Within HSE06 (partly with r2SCAN force constants) + T-matrix and Boltzmann transport, the Mg<sub>i</sub> defect in wurtzite AlN (neutral defects, 1 × 10²⁰ cm⁻³, directionally averaged) (remark: the same calculation in r2SCAN missed its lab check) is found to have a lattice thermal conductivity at 300 K (with only the defect's force-constant change, as if it had no mass) of 130 W/(m K). The Co<sub>Si</sub> defect in 3C-SiC (neutral charge state, 1 unpaired electron, defect concentration 1 × 10²⁰ cm⁻³) was studied in r2SCAN + T-matrix and Boltzmann transport (remark: this method missed its lab check; leaves out scattering by the defect's spin or reorientation; rough, as its spin state depends on the k-points; rough, as a distortion around the defect is nearly unstable), where its lattice thermal conductivity at 300 K (free paths limited by boundaries to 20 nm) equals 27.6 W/(m K), its lattice thermal conductivity at 300 K (free paths limited by boundaries to 100 nm) equals 53.8 W/(m K) and its lattice thermal conductivity at 300 K (free paths limited by boundaries to 1000 nm) equals 72.0 W/(m K). Re on Ga's site in wurtzite GaN in P63mc (charge +2, 2 unpaired electrons, no free-carrier scattering, 1e20 defects/cm³) was studied in HSE06 (partly with r2SCAN force constants) + T-matrix and Boltzmann transport (remark: the same calculation in r2SCAN missed its lab check on dopants that give free carriers; the defect's scattering is probably a little low; leaves out scattering by the defect's spin or reorientation; from a small supercell, whose images affect the defect strongly), where its lattice thermal conductivity at 300 K (perpendicular to c) equals 93.4 W/(m K) and its lattice thermal conductivity at 300 K (along c) equals 86.0 W/(m K). The Mn<sub>Zn</sub> defect in wurtzite ZnO (1×10^20 uncharged defects per cm³, each with 5 unpaired electrons) was studied in PBEsol (partly with r2SCAN force constants) + T-matrix and Boltzmann transport (remark: the same calculation in r2SCAN missed its lab check; leaves out scattering by the defect's spin or reorientation), where its lattice thermal conductivity at 300 K (perpendicular to c) equals 40.8 W/(m K) and its lattice thermal conductivity at 300 K (along c) equals 44.5 W/(m K). Within r2SCAN + T-matrix and Boltzmann transport, the Gd<sub>Ga</sub> defect in ZnInGaO<sub>4</sub> in R3m (ordered structure, neutral defects, concentration 1 × 10²⁰ cm⁻³, directionally averaged) (remark: this method missed its lab check; the real, disordered material conducts heat much less well) is found to have a lattice thermal conductivity at 300 K (free paths limited by boundaries to 20 nm) of 4.92 W/(m K), a lattice thermal conductivity at 300 K (free paths limited by boundaries to 100 nm) of 8.11 W/(m K) and a lattice thermal conductivity at 300 K (free paths limited by boundaries to 1000 nm) of 13.2 W/(m K). Mg on Ga's site in alpha-Ga2O3 in R-3c (charge +1, no free-carrier scattering, averaged over directions) was studied in PBEsol (partly with r2SCAN force constants) + T-matrix and Boltzmann transport (remark: the same calculation in r2SCAN missed its lab check on dopants that give free carriers; the defect's scattering is probably a little low), where its lattice thermal conductivity at 300 K (1e17 defects/cm³) equals 15.2 W/(m K), its lattice thermal conductivity at 300 K (1e18 defects/cm³) equals 15.2 W/(m K), its lattice thermal conductivity at 300 K (1e19 defects/cm³) equals 15.0 W/(m K), its lattice thermal conductivity at 300 K (1e20 defects/cm³) equals 13.1 W/(m K) and its lattice thermal conductivity at 300 K (1e21 defects/cm³) equals 7.59 W/(m K). Within r2SCAN + T-matrix and Boltzmann transport, F on P's site in zinc-blende BP in F-43m (charge -1, 1 unpaired electron, F relaxed off the site, no free-carrier scattering, 1e20 defects/cm³) (remark: this method missed its lab check on dopants that give free carriers; leaves out scattering by the defect's spin or reorientation) is found to have a lattice thermal conductivity at 300 K (with only the defect's mass change) of 408 W/(m K) and a lattice thermal conductivity at 300 K (with only the defect's force-constant change) of 142 W/(m K). The Te<sub>Si</sub> defect in diamond cubic Si (neutral charge state) was studied in HSE06 (partly with r2SCAN force constants) + T-matrix and Boltzmann transport (remark: the same calculation in r2SCAN missed its lab check; rough, as it's largely extrapolated to long waves; rough, as its electronic state depends on the k-points; the force constants are rough), where its lattice thermal conductivity at 300 K (1e21 defects/cm³) equals 19.0 W/(m K).